DFT results

Crystal  Symmetry  Theory  Reflectance (450 nm) [%]  Reflectance (550 nm) [%]  Reflectance (633 nm) [%]  Reflectance (650 nm) [%]
La₆Ir₂PtAu₃  #12  DFT (r2SCAN)  32  60  74  73
La4Ga2C  I4/mmm  DFT (r2SCAN)  52  56  55  55